Task: estimate the HSE06 at r²SCAN's lattice result for a Si-on-Al substitution neighboring a Ga-on-Al substitution in corundum (Al2O3) (C3-symmetric defect with net charge -1).
Answer: mean Si–O distance (defect Si to 6 O neighbours) 1.813 Å

Q: What does PBEsol on rescaled r²SCAN geometries give for chlorine trapped by the molybdenum vacancy in orthorhombic MoN (molybdenum nitride) (space group Pnma, orthorhombic) (Cl in a Mo vacancy surrounded by 5 Mo and 6 N, N host atoms displaced from ideal sites, vacancy creation included, Cl supplied by HCl decomposition to H2, removed Mo to pure Mo) (remark: not checked against measurements; the defect's cell may have distorted, which slightly raises its energy)?
A: The solution energy without ZPE correction is 6.12 eV and the dissolution energy with r2SCAN zero-point correction is 6.13 eV.

Task: estimate the DFT (r2SCAN) result for I trapped at a vacancy of Ti in TiSi2 (space group Fddd) (I next to 4 Ti and 10 Si, one Si atom moved from its own site to a site of Ti).
Answer: I LVM energy (lowest of 3 modes, fixed host) 18 meV, I LVM energy (middle of 3 modes, fixed host) 20 meV and ħω_max of the three I modes (fixed host) 21 meV

Task: estimate the RPBE//rev-vdW-DF2 result for the elementary step Si3H8* → SiH3SiHSiH3* + H* on the Si termination of tetragonal WSi2(112) at 18.5 nm⁻² W precoverage (surface cell area 1.24 nm²) (remark: the layer is metastable; only an estimate, as no saddle converged; a reactant or product has no intact minimum; the top lies below the separated reactants or products).
Answer: Ea,app (from the gas-phase reactant) -5.59 eV and ΔΔE_TS (covered − clean, each vs. gas phase) -6.29 eV